First-principles data

[r2SCAN meta-GGA] Cs₃KTe₂Cl₈I₄ in P4̄m2, #115 (remark: doubtful: the cell and its end members may not have kept one structure): E_mix (ref. Cs₂TeCl₄I₂ and K₂TeCl₄I₂, both I4/mmm) = 2.918 meV/atom